* wurtzite-structure AlN containing 6.25 at.% magnesium and 2.08 at.% tungsten relative to total cations, no applied stress, one SQS realization with cell contents Al44Mg3WN48: r²SCAN+rVV10 effective coordination number of N 3.9, average first-shell bond length of N 1.896 Å
* zinc-blende-type AlN alloyed with Ca and Ge at cation fractions of 8.33% and 8.33%, respectively, no applied stress, one SQS realization with cell contents Al40Ca4Ge4N48: r²SCAN+rVV10 effective coordination number of N 3.8, average first-shell bond length of N 1.900 Å
* zinc-blende-type GaN alloyed with Zn and Hf at cation fractions of 4.17% and 4.17%, respectively, no applied stress, one SQS realization with cell contents Ga44Zn2Hf2N48: r²SCAN+rVV10 effective coordination number of N 4.0, average first-shell bond length of N 1.952 Å
* wurtzite-structure GaN containing 12.5 at.% calcium and 12.5 at.% titanium relative to total cations, no applied stress, one SQS realization with cell contents Ga36Ca6Ti6N48: r²SCAN+rVV10 effective coordination number of N 3.7, average first-shell bond length of N 1.958 Å
* vacancy-compensated Ti-doped zinc-blende Al0.67Sc0.33N (Ti on 6.25% and vacancies on 2.08% of cation sites), no applied stress, one SQS realization with cell contents Al28Sc16Ti3N48: r²SCAN+rVV10 effective coordination number of N 3.7, average first-shell bond length of N 1.950 Å
* layered hexagonal (held flat) Al0.67Sc0.33N with Lu on 8.33% of the cation sites, stress-free, one quasi-random Al28Sc16Lu4N48 cell: r²SCAN+rVV10 effective coordination number of N 4.5, average first-shell bond length of N 2.037 Å
* zinc blende Al0.83Sc0.17N doped with 16.7% Ga on the cation sites, no applied stress, one SQS realization with cell contents Al32Sc8Ga8N48: r²SCAN+rVV10 effective coordination number of N 3.9, average first-shell bond length of N 1.927 Å
* layered hexagonal (held flat) AlN with Zn on 8.33% of the cation sites and Ta on 4.17% of the cation sites, stress-free, one quasi-random Al42Zn4Ta2N48 cell: r²SCAN+rVV10 effective coordination number of N 4.6, average first-shell bond length of N 1.956 Å
* wurtzite-structure AlN containing 8.33 at.% zinc and 8.33 at.% zirconium relative to total cations, (0001) film, equibiaxial strain 0%, one SQS realization, cell contents Al40Zn4Zr4N48: r²SCAN+rVV10 effective coordination number of N 3.9, average first-shell bond length of N 1.913 Å
* antipolar orthorhombic HfO2 (Pbca) with 12.5% of the cations replaced by Nb and 6.25% of the anions by N, no applied stress, one SQS realization with cell contents Hf28Nb4O60N4: r²SCAN+rVV10 effective coordination number of N 3.3, average first-shell bond length of N 2.056 Å
* wurtzite GaN with Be on 4.17% of the cation sites and Sn on 4.17% of the cation sites, stress-free, one quasi-random Ga44Be2Sn2N48 cell: r²SCAN+rVV10 effective coordination number of N 4.0, average first-shell bond length of N 1.942 Å
* Al0.75Sc0.25N:Ge with compensating cation vacancies, layered hexagonal with the layers fixed flat, cation-site fractions 18.8% Ge and 6.25% vacant, no applied stress, one SQS realization with cell contents Al24Sc12Ge9N48: r²SCAN+rVV10 effective coordination number of N 4.0, average first-shell bond length of N 1.972 Å
* Al0.67Sc0.33N in the flat-layer P6_3/mmc-type hexagonal structure (planarity imposed), 8.33% of cation sites occupied by Ga, no applied stress, one SQS realization with cell contents Al28Sc16Ga4N48: r²SCAN+rVV10 effective coordination number of N 4.5, average first-shell bond length of N 2.017 Å
* wurtzite AlN with In on 16.7% of the cation sites and Y on 16.7% of the cation sites, stress-free, one quasi-random Al32In8Y8N48 cell: r²SCAN+rVV10 effective coordination number of N 3.5, average first-shell bond length of N 1.958 Å
* rock salt AlN with Mg on 16.7% of the cation sites and Ta on 8.33% of the cation sites, stress-free, one quasi-random Al36Mg8Ta4N48 cell: r²SCAN+rVV10 effective coordination number of N 5.8, average first-shell bond length of N 2.053 Å
* wurtzite-structure AlN containing 2.08 at.% lithium and 4.17 at.% titanium relative to total cations, no applied stress, one SQS realization with cell contents Al45Ti2LiN48: r²SCAN+rVV10 effective coordination number of N 4.0, average first-shell bond length of N 1.892 Å